Calculated properties

Task: estimate the r2SCAN+rVV10 result for the etch step (*O)3SiF + NH3(g) → (*O)2SiF(NH2) + *OH (NH3 breaking the Si-O back bond) on low-cristobalite SiO₂(101) carrying 4.9 single silanol (≡Si–OH) sites per nm² (A_cell = 1.63 nm²) (remark: charges from the smooth valence density).
Answer: q_Bader summed over the atoms from the gas (adsorbed product state) -0.03 e